DFT results

harmonic transition-state theory on optB88-vdW//rev-vdW-DF2 gives the elementary step CH3CH* + * → CH3C* + H* on tetragonal MoSi2(112) with Si termination (remark: the same calculation in rev-vdW-DF2 missed its lab check on barriers) a log10 of the forward rate coefficient in s⁻¹ at 200 °C of 6.0, a log10 of the forward rate coefficient in s⁻¹ at 300 °C of 7.2, a log10 of the forward rate coefficient in s⁻¹ at 400 °C of 8.1 and a log10 of the reverse rate coefficient in s⁻¹ per surface site at 300 °C, for unit coverages of the reacting species of 3.5.

DFT-r2SCAN predicts that GaAs (F-43m) (uniaxial deformation normal to the (100) planes, Poisson effect suppressed) has an in-plane normal stress σ_[010] at σ_max (+ for tension) of 4.16 GPa, an in-plane normal stress component orthogonal to [010] at the stress maximum (positive if tensile) of 4.16 GPa, a d_min(Ga–As) at peak stress (neighbor pairs of the unstrained lattice) of 2.78 Å and a max. Ga-As interatomic distance at max. stress (zero-strain neighbor list) of 2.78 Å.

CCSD(T)//ωB97X-D3(BJ) predicts that the abstraction reaction NiCl2 + H → NiCl + HCl in the gas phase (remark: the same calculation in ωB97M-V missed its lab check on transition metals' reaction enthalpies) has an enthalpy change from reactants to products at 298 K of -69.2 kJ/mol.

ωB97M-V//r2SCAN+rVV10 gives Si2Cl6 bound to hydroxylated bixbyite-phase Y2O3(111), areal density of bridging OH 3.1/nm² (molecularly adsorbed at 0.52 per nm²) (remark: not checked against measurements; partly dissociated, with a bond stretched by over 18%; at best metastable, as a reacted form is lower in r2SCAN+rVV10) an adsorption energy (negative if bound) of -2.97 eV.

transition-state theory on rev-vdW-DF2//r2SCAN+rVV10 predicts that tetrakis(dimethylamido)hafnium adsorbed on a full inhibitor layer of acetic acid (bound by AcOH + OH* → C2H3O2* + H2O; 3.4 per nm²), less one molecule per cell, on non-crystalline SiO2 with 4.1 surface OH groups per square nanometer (10 Pa gas pressure, 1.45 nm² cell) (remark: not checked against measurements; one patch of a glass that a learned potential made; the slab has a lower form; with estimated vibrations) has a base-10 logarithm of the equilibrium fractional coverage of the intact adsorbate at 250 °C, without reactions of -11.8.

rev-vdW-DF2 on r2SCAN+rVV10 geometries predicts that the reaction Si-O + H2 → Si-H + H-O of one molecule with one Si-O bond in Si2N2O glass (at a typical Si–O–Si linkage of 145°, breaking bond 1.6 Å, target Si bonded to 3 O and 1 N, leaving O to 2 Si) (remark: the same calculation in r2SCAN+rVV10 missed its lab check on reaction energies; a learned potential made the glass; the attacked bond doesn't fully break) has an E(product) − E(empty glass) − E(free molecule) of 2.15 eV.

DFT-HSE06 predicts that In-site vacancy in a freestanding two-dimensional InSe monolayer (remark: the defect holds the carrier little better than the perfect sheet does; a lower state was found; such values missed their lab check) has a transition level ε(+2/+1) measured from the VBM of -0.59 eV, a transition level ε(+2/+1) measured down from the CBM of 2.86 eV and a CTL (+2/+1) w.r.t. vacuum of -7.02 eV.

DFT-r2SCAN gives an O atom (bonded to 2 Ga and 1 Zn; 2.89 Å from the defect) at interstitial H (charge -1; as H on metal; nearest metals Zn at 1.7 Å, Zn at 1.8 Å, In at 2.2 Å, Zn at 2.5 Å and In at 3.2 Å) in InGaZnO4 in the amorphous phase (remark: such values missed their lab check; a learned potential made the glass; usually not the lowest form at this charge) a ¹⁷O quadrupolar coupling constant C_Q of 3.65 MHz and an asymmetry parameter of the nuclear quadrupole interaction of 0.64.